Computed values

Within PBEsol ΔSCF on r²SCAN+rVV10 geometries, a surface Hf atom (bonded to 6 O, and to O of the adsorbate; 2.0 Å below the adsorbate-free surface's top heavy atom) beside intact adsorbed acetylacetone (enol) on hydroxyl-covered m-HfO₂(1̄11) with terminal OH at 2.3/nm², bridging OH at 2.3/nm² and H₂O at 2.3/nm² (at a coverage of 0.76/nm²) (remark: its lab check passed, but had no case like this; at best metastable, as a reacted form is lower; less sure for a transition metal in a compound) is found to have a Hf 4f7/2 core-level shift with respect to the substrate line of 0.26 eV.